DFT results

hybrid DFT (HSE06) predicts that β-HfMo2O8 (C2/c) has a theoretical E_g^dir of 4.45 eV and a theoretical energy gap including spin-orbit interaction of 4.38 eV. hybrid DFT (HSE06) predicts that Nd2Pd2O5 (P42/m) (remark: 4f levels left out) has a theoretical E_g^dir of 3.06 eV. hybrid DFT (HSE06) gives Ba3Sn2 (P43212) a theoretical E_g^dir of 0.92 eV. r2SCAN+rVV10 predicts that Ag2GeTeS2 (Cmc21) has a theoretical E_g^dir of 0.82 eV. When Cu2ZnSiS4 (wurtz-stannite, Pmn21) is measured, the smallest direct gap is 3.32 eV (300 K) and the density is 3.968 g/cm³ (300 K, X-ray). r2SCANh predicts that stannite-type copper zinc silicon sulfide has a theoretical E_g^dir of 2.41 eV, a ρ_calc of 4.04 g/cm³ and a signed distance to the hull of all other phases (positive above) of 6 meV atom⁻¹. hybrid DFT (HSE06) predicts that K3LiIrO4 (C2/c) has a theoretical E_g^dir of 2.57 eV and a theoretical energy gap including spin-orbit interaction of 2.43 eV. Experiment gives PbCd2O4 (amorphous) an optical gap of 1.8 eV. hybrid DFT (HSE06) predicts that PbCd2O4 (Imma) has a theoretical E_g^dir of 1.20 eV, a theoretical energy gap including spin-orbit interaction of 1.22 eV, a ρ_calc of 7.98 g/cm³ and a signed distance to the hull of all other phases (positive above) of -24 meV atom⁻¹. hybrid DFT (HSE06) predicts that Cu2CoTeO6 (I212121) has a theoretical E_g^dir of 2.81 eV and a ρ_calc of 6.20 g/cm³. HSEsol predicts that MgCdGe2P4 (I-4) has a theoretical E_g^dir of 2.05 eV, a theoretical energy gap including spin-orbit interaction of 2.04 eV, a ρ_calc of 3.88 g/cm³ and a signed distance to the hull of all other phases (positive above) of 6 meV atom⁻¹. In experiments on Ca2SnO4 (Pbam), the band gap is 5.05 eV. r2SCANh predicts that Ca2SnO4 (Pbam) has a theoretical E_g^dir of 4.43 eV, a ρ_calc of 4.82 g/cm³ and a signed distance to the hull of all other phases (positive above) of -24 meV atom⁻¹. hybrid DFT (HSE06) gives Zr7O11N2 (P1) a theoretical E_g^dir of 4.59 eV. hybrid DFT (HSE06) predicts that Sr2Bi4Ti5O18 (P1) has a theoretical E_g^dir of 3.88 eV, a theoretical energy gap including spin-orbit interaction of 3.52 eV, a ρ_calc of 6.93 g/cm³ and a signed distance to the hull of all other phases (positive above) of 4 meV atom⁻¹. hybrid DFT (HSE06) predicts that MgZnTeSe (R3m) has a theoretical E_g^dir of 2.48 eV. hybrid DFT (HSE06) gives Ba2GeAs2 (P21/c) a theoretical E_g^dir of 1.18 eV. Experiment gives Li2PdF6 (P42/mnm) a density of 4 g/cm³ (Na2SnF6 type, pycnometry). r2SCAN0 gives Li2PdF6 (P42/mnm) a theoretical E_g^dir of 5.62 eV, a ρ_calc of 4.15 g/cm³ and a signed distance to the hull of all other phases (positive above) of -137 meV atom⁻¹. hybrid DFT (HSE06) gives Ag2BeSnTe4 (I-42m) a theoretical E_g^dir of 0.37 eV, a theoretical energy gap including spin-orbit interaction of 0.12 eV, a ρ_calc of 5.85 g/cm³ and a signed distance to the hull of all other phases (positive above) of 34 meV atom⁻¹.